Calculated properties

rutile GeO2 [P42/mnm], Si on Ge's site next to interstitial H, charge +1, Cs symmetry
functional: RPBE at r2SCAN's lattice
H–O bond length at the defect: 0.998 Å
H···O distance from the defect H atom to the nearest acceptor it points toward: 1.874 Å
average distance between the defect Si atom and 3 neighboring O atoms: 1.752 Å

Ga$_{2}$O$_{3}$ (amorphous), Ga atom (neighbours O at 1.83, 1.84 and 1.94 Å; H at 1.54 Å; nearest metal Ga at 2.91 Å; 1.54 Å from the defect) at interstitial H (charge -1; as H on metal; nearest metals Ga at 1.5 Å, Ga at 2.6 Å, Ga at 3.4 Å, Ga at 3.4 Å and Ga at 3.5 Å)
functional: r2SCAN ΔSCF
remark: not checked against measurements; a learned potential made the glass; usually not the lowest form at this charge; without the cell's charged background, about 0.2 eV higher per unit of positive charge
Ga 2p XPS binding energy shift vs. the mean over Ga atoms in the defect-free film: -0.81 eV

hydroxyl-covered m-HfO$_{2}$(001) bearing 7.6 bridging OH/nm², ordered monolayer of the silanetriol C10H7F17O3Si (O-H* + R-Si(OH)3 → O-Si(OH)2R* + H2O, R = 1H,1H,2H,2H-perfluorodecyl), 2.53 molecules per square nanometre, with 2 in the computational cell
functional: rev-vdW-DF2
remark: not checked against measurements; the silanes aren't cross-linked
reaction energy per molecule relative to the uncoated surface and gas-phase molecules (negative = favorable): -1.64 eV
SAM formation energy per area vs the unfunctionalized surface and gas-phase precursor (favorable when negative): -4.1 eV/nm²

diffusion of the pair of substitutional Sb and a vacancy on Si sites along the coincidence interface of C54 TiSi2(001) with Si-terminated 3C-SiC(111), 3:7 surface cell match, 10.7° rotation, SiC strained by 1.6% and 1%, a < b < c setting
functional: r²SCAN
remark: this method missed its lab check; an idealized interface
energy change on moving the defect from bulk TiSi$_{2}$ to the boundary (negative if energetically favourable): -2.08 eV

ZrSi2 [Cmcm], Ca on Si's site, the lowest of the inequivalent sites
functional: r²SCAN
remark: not checked against measurements
heat of solution of calcium (references: bulk Ca and bulk Si): 2.07 eV

a free-standing (111) film of 5 cation layers cut from cubic (Fm-3m) ZrO2, with 2 × (O replaced by NH) on each face per 45 Å² cell
functional: r2SCAN+rVV10
remark: not checked against measurements; the film left that phase as it relaxed, and what it became depends on the search
excess stress per surface in the direction of the 7.18 Å cell edge (positive values tensile): 3.25 N/m
surface excess stress per side of the slab, at right angles to the 7.18 Å cell axis (negative if compressive): 4.07 N/m
absolute excess shear stress per surface along the 7.18 Å lattice vector: 0.72 N/m

cubic boron arsenide, $\mathrm{V_{B}}$-mediated $\mathrm{Si_{B}}$ diffusion, path: the lowest for long-range travel, charge -2
functional: HSE
remark: not checked against measurements
lowest principal component of the activation elastic dipole tensor, transition state minus the orientation average of the ground state (positive if the crystal expands): -4.9 eV
middle eigenvalue of ΔP = P$_{saddle}$ − ⟨P$_{ground}$ state⟩, with ⟨ ⟩ the average over orientations (positive for lattice expansion): 0.8 eV
maximum eigenvalue of the elastic dipole difference P$_{saddle}$ − ⟨P$_{gs}$⟩, with ⟨ ⟩ the average over orientations (positive = expansive): 9.7 eV

V_O + 2H defect close to the Al$_{2}$O$_{3}$/GaN(0001) interface, Al$_{2}$O$_{3}$/GaN interface #1 (Ga-polar, (0001)), 1.1 Å on the amorphous Al$_{2}$O$_{3}$ side
functional: r²SCAN
remark: one site in one model; a metastable level in HSE06; the same calculation in HSE06 missed its lab check
(+1/0) charge transition level above the VBM of GaN: 0.81 eV

bixbyite indium oxide, complex of the O self-interstitial and a Zr-on-In substitution, charge 0, spin 1/2, on the In site with 6 O at a mean 2.19 Å, about C1 symmetry, nucleus: O with 3 In at 2.11 to 2.23 Å and 1 Zr at 2.18 Å, 2.49 Å from the atom with the most spin
functional: HSE
remark: this charge is never the stable one
isotropic ¹⁷O hyperfine constant A$_{iso}$: -6.95 MHz
anisotropic ¹⁷O hyperfine coupling constant b (A∥ = a + 2b): -4.39 MHz
spin-up minus spin-down electron count in the atom's Voronoi cell: 0.022 electrons
s-orbital spin population in the atom's PAW sphere: 0.001 electrons
p-projected spin magnetization within the atom's PAW sphere: 0.021 electrons

tungsten (W) [Im-3m], ordered alloy with Mo substituting for 1 of 16 W atoms, charge-neutral W$_{15}$Mo cell with Pm-3m symmetry, uniaxial tensile loading along [100], all other stress components relaxed to zero
functional: GGA-PBEsol
tensile stress (true) at 13.7% extension: 29.8 GPa
tensile stress (true) at 15% extension: 29.7 GPa
tensile stress (true) at 17.5% extension: 28.3 GPa

atomic H adsorbed on Ni-terminated δ-Ni2Si(100) (axes b < a < c) precovered with 9.6 SiCl per nm², 1.05 nm² cell
functional: rev-vdW-DF2
remark: an adsorbed state may be short-lived
d(H_ads–Ni_surf), shortest: 1.55 Å
d(H_ads–Si_surf), shortest: 1.78 Å

O-precovered Rh(211) (5.6 O per nm²) with adsorbed CH$_{2}$CHCHCH$_{2}$, periodic surface cell of 1.07 square nanometres
functional: rev-vdW-DF2
remark: the layer rearranges into a higher form than its reference, and a lower one may exist; the search may have missed a lower arrangement of the layer
d(C_ads–Rh_surf), shortest: 2.14 Å
d$_{max}$(C-C) within the adsorbate: 1.46 Å